First-principles data

At the r2SCAN meta-GGA level, a Zn atom (bonded to 4 O at 1.92 to 2.44 Å) in amorphous In-Zn oxide (In:Zn = 1:5) (defect-free, quenched sample 3) (remark: such values missed their lab check; a learned potential made the glass) shows a quadrupole coupling C_Q of ⁶⁷Zn of 42.1 MHz and a field-gradient asymmetry η of 0.20.

According to r2SCAN meta-GGA, a Zn atom (bonded to 5 O; to 4 O without the defect; 3.90 Å from the defect) at an O vacancy (charge +2; the missing O was bonded to 2 In and 2 Zn; nearest metals In at 2.4 Å, Zn at 2.5 Å, Zn at 2.7 Å, In at 2.8 Å and Zn at 2.9 Å) in amorphous In-Zn-O with In:Zn = 1:2 (remark: such values missed their lab check; a learned potential made the glass; includes a lasting rearrangement of the glass; the sign means little, as η is near 1) has a quadrupole coupling C_Q of ⁶⁷Zn of -13.2 MHz and a field-gradient asymmetry η of 0.90.

At the HSE06 on r2SCAN geometries level, a Zn atom (bonded to 4 O at 1.91 to 2.02 Å) in amorphous Ga-Zn-O with Ga:Zn = 1:5 (defect-free, quenched sample 3) (remark: such values missed their lab check; a learned potential made the glass) shows a quadrupole coupling C_Q of ⁶⁷Zn of 13.7 MHz.

According to LAK on r2SCAN geometries, a Zn atom (bonded to 4 O; 3.36 Å from the defect) at an O vacancy holding one H (charge +1; as H on metal; the missing O was bonded to 1 Ga and 2 Zn; nearest metals Ga at 1.7 Å, Zn at 2.0 Å, Zn at 2.1 Å, Ga at 3.0 Å and Zn at 3.4 Å) in amorphous Ga-Zn oxide (Ga:Zn = 1:2) (remark: such values missed their lab check; a learned potential made the glass) has a quadrupole coupling C_Q of ⁶⁷Zn of 14.2 MHz.

According to LAK on r2SCAN geometries, a Zn atom (bonded to 4 O; 3.21 Å from the defect) at interstitial H (charge -1; as a hydroxyl; nearest metals Zn at 2.4 Å, Zn at 2.4 Å, Zn at 2.6 Å, Zn at 2.7 Å and Zn at 3.2 Å) in amorphous Ga-Zn-O with Ga:Zn = 1:1 (remark: such values missed their lab check; a learned potential made the glass; metals trap two of the electrons; includes a lasting rearrangement of the glass; the sign means little, as η is near 1) has a quadrupole coupling C_Q of ⁶⁷Zn of -7.8 MHz.

At the HSE06 on r2SCAN geometries level, a Zn atom (neighbours O at 1.95, 1.97 and 2.12 Å; H at 1.57 Å; nearest metal Zn at 2.79 Å; 1.57 Å from the defect) at interstitial H (charge -1; as H on metal; nearest metals Zn at 1.6 Å, Zn at 1.9 Å, Zn at 2.7 Å, Ga at 2.9 Å and Zn at 3.3 Å) in amorphous InGaZnO_x (In/Ga/Zn molar ratio 1/3/6) (remark: such values missed their lab check; a learned potential made the glass; usually not the lowest form at this charge; includes a lasting rearrangement of the glass) shows a quadrupole coupling C_Q of ⁶⁷Zn of 29.2 MHz and a field-gradient asymmetry η of 0.70.

According to r2SCAN meta-GGA, a Zn atom (bonded to 4 O at 1.97 to 2.02 Å) in amorphous In-Zn-O with In:Zn = 1:3 (defect-free, quenched sample 7) (remark: such values missed their lab check; a learned potential made the glass; the sign means little, as η is near 1) has a quadrupole coupling C_Q of ⁶⁷Zn of 11.8 MHz and a field-gradient asymmetry η of 0.99.

According to HSE06 on r2SCAN geometries, a Zn atom (bonded to 4 O; 2.31 Å from the defect) at interstitial H (charge -1; as a hydroxyl; nearest metals Zn at 2.3 Å, Zn at 2.3 Å, Zn at 2.5 Å, Zn at 2.6 Å and Zn at 2.8 Å) in amorphous InGaZnO_x (In/Ga/Zn molar ratio 2/1/3) (remark: such values missed their lab check; a learned potential made the glass; metals trap two of the electrons, and in HSE06 such forms are almost never as stable as charge +1; includes a lasting rearrangement of the glass) has a quadrupole coupling C_Q of ⁶⁷Zn of -23.3 MHz.